{"compound": "Zn₂NBr", "space_group": "Pna2₁", "method": "r²SCAN", "vibrational Helmholtz energy A_vib at 50 K [meV per atom]": 45, "vibrational Helmholtz energy A_vib at 100 K [meV per atom]": 40, "vibrational Helmholtz energy A_vib at 200 K [meV per atom]": 19, "vibrational Helmholtz energy A_vib at 298 K [meV per atom]": -12, "vibrational Helmholtz energy A_vib at 600 K [meV per atom]": -145, "vibrational Helmholtz energy A_vib at 1000 K [meV per atom]": -378}
{"compound": "Ba₂MgP₂", "space_group": "Ibam", "system": "at 600 kelvin", "method": "r2SCAN+rVV10", "wavenumber below which vibrational modes carry 50% of the heat current [cm⁻¹]": 37, "wavenumber below which vibrational modes carry 90% of the heat current [cm⁻¹]": 167}
{"compound": "BeSnN₂", "space_group": "Pna2₁", "system": "electrons in the conduction band", "method": "r2SCAN + SOC", "(S²σ/τ)_max at T = 300 K [×10¹⁰ W/(m K² s)]": 1.9, "(S²σ/τ)_max at T = 600 K [×10¹⁰ W/(m K² s)]": 5.2, "(S²σ/τ)_max at T = 900 K [×10¹⁰ W/(m K² s)]": 9.3}
{"compound": "BaCuIn₂Ge", "space_group": "I4mm", "method": "r²SCAN", "TCR at 300 K [% per K]": 0.35, "ρ(77 K) [uOhm cm]": 4.0, "8 nm wire resistivity at 300 K along the best of three axes [uOhm cm]": 33, "current-weighted electron mean free path at 300 K [nm]": 11, "Drude lifetime τ_D at T = 300 K [fs]": 13, "electronic part of the thermal conductivity at 300 K derived from the electrical resistivity via the W–F law [W/m·K]": 35}
{"compound": "Rb₂Hg₇", "space_group": "P-3m1", "method": "r²SCAN", "energy below which phonons contribute half of the electrical resistivity at 77 K [meV]": 2.7}
{"compound": "ZrPO₄", "space_group": "Cm", "system": "at 300 kelvin", "method": "r²SCAN", "wavenumber below which vibrational modes carry 50% of the heat current [cm⁻¹]": 66, "wavenumber below which vibrational modes carry 90% of the heat current [cm⁻¹]": 167}
{"compound": "Zn₃InGaO₆", "space_group": "R3m", "system": "at 300 kelvin", "method": "r²SCAN", "50% thermal conductivity accumulation frequency at 100 nm grain size [cm⁻¹]": 101, "90% thermal conductivity accumulation frequency at 100 nm grain size [cm⁻¹]": 208}
{"compound": "NaHgPO₄", "space_group": "Cmcm", "system": "at 300 kelvin", "method": "r²SCAN", "median free path ℓ of the phonons that carry heat [nm]": 12, "median velocity of the phonons responsible for heat conduction [km/s]": 3.4, "median relaxation time of heat-carrying phonons [ps]": 4.0}